We ran r2SCAN on Mn4AuGaC2 (P-6m2) and found that its net moment is 0.0 μB/atom.
When monoclinic Pa2Am4O11 (C2) is calculated with r2SCAN, the net moment is 1.4 μB/atom.
We ran r2SCAN on cubic LiGdPtSn (F-43m) and found that its net moment is 0.0 μB/atom.
We ran r2SCAN+U on AcNiRuO6 (P312) and found that its net moment is 0.0 μB/atom.